{"compound": "Zr(NEtMe)4 adsorbed on α-cristobalite SiO2(101) with 2.4 OSiMe3 and 2.4 OH per nm²", "system": "not dissociated, surface concentration 0.61E14 cm-2", "method": "r²SCAN+rVV10", "remark": "not checked against measurements; one of several forms of this termination", "Ead (negative values indicate attraction to the surface) [eV]": -0.91}
{"compound": "BCl3 adsorbed on a free sheet of graphene", "system": "coverage 0.77 per nm², intact", "method": "r²SCAN+rVV10", "remark": "not checked against measurements", "Ead (negative values indicate attraction to the surface) [eV]": -0.38}
{"compound": "WCl6 adsorbed on a free monolayer of MoS2", "system": "coverage 0.72 per nm², intact", "method": "r²SCAN+rVV10", "remark": "not checked against measurements", "Ead (negative values indicate attraction to the surface) [eV]": -0.52}
{"compound": "SiH2(NHtBu)2 adsorbed on bare Mo(110)", "system": "not dissociated, surface concentration 0.65E14 cm-2", "method": "r²SCAN+rVV10", "remark": "this method missed its lab check; at best metastable, as a reacted form is lower in r2SCAN+rVV10", "Ead (negative values indicate attraction to the surface) [eV]": -3.77}
{"compound": "octafluorocyclobutane adsorbed on bare rutile SnO2(110)", "system": "not dissociated, surface concentration 0.78E14 cm-2", "method": "r²SCAN+rVV10", "remark": "not checked against measurements; depends on the slab's thickness", "Ead (negative values indicate attraction to the surface) [eV]": -0.70}
{"compound": "atomic F adsorbed on Ru(0001) precovered with 13.8 Zn per nm²", "system": "1.02 nm² cell", "method": "RPBE//rev-vdW-DF2", "remark": "the same calculation in rev-vdW-DF2 missed its lab check on clean surfaces; the surface itself rearranges", "adsorption energy, with more negative values meaning stronger binding [eV]": -4.27, "E_ads − E_ads(clean surface), positive if weaker [eV]": -0.53}
{"compound": "HF adsorption on Ru/Si-terminated CsCl-type RuSi(110)", "method": "r²SCAN+rVV10//rev-vdW-DF2", "remark": "the same calculation in rev-vdW-DF2 missed its lab check", "adsorption energy, with more negative values meaning stronger binding [eV]": -0.21}
{"compound": "GaEt3 adsorbed on amorphous InGaZnO4 with 6.9 OH per nm²", "system": "coverage 0.86 per nm², intact", "method": "r²SCAN+rVV10", "remark": "not checked against measurements; one small patch, and a learned potential made the glass; the surface is metastable, as it has a lower form", "Ead (negative values indicate attraction to the surface) [eV]": -1.56}
{"compound": "H2S adsorbed on fluorinated monoclinic ZrO2(-111), with 18.0 F per nm²", "system": "coverage 0.75 per nm², intact", "method": "HSE06-D3//r²SCAN+rVV10", "remark": "not checked against measurements; the surface is metastable, as it has a lower form; a bond of the surface opens", "Ead (negative values indicate attraction to the surface) [eV]": -0.74}
{"compound": "CpH adsorbed on Si-terminated hexagonal MoSi2(10-11)", "method": "optB88-vdW//rev-vdW-DF2", "remark": "the same calculation in rev-vdW-DF2 missed its lab check", "adsorption energy, with more negative values meaning stronger binding [eV]": -1.31, "ΔE_form (ref. CH4(g) and H2(g)) [eV]": 4.66}
{"compound": "Ni(C5H7O2)2 adsorbed on the (111) facet of Ni", "system": "acac: acetylacetonate", "method": "r²SCAN+rVV10//rev-vdW-DF2", "remark": "the same calculation in rev-vdW-DF2 missed its lab check; its magnetic state may differ from rev-vdW-DF2's", "adsorption energy, with more negative values meaning stronger binding [eV]": -2.93, "E_f (vs. Ni(s), CH4(g), H2O(g), H2(g)) [eV]": 9.48}
{"compound": "CO on the fully Si–Cl terminated Si(111) surface", "system": "not dissociated, surface concentration 0.87E14 cm-2", "method": "RPBE-D3//r²SCAN+rVV10", "remark": "not checked against measurements", "Ead (negative values indicate attraction to the surface) [eV]": -0.10}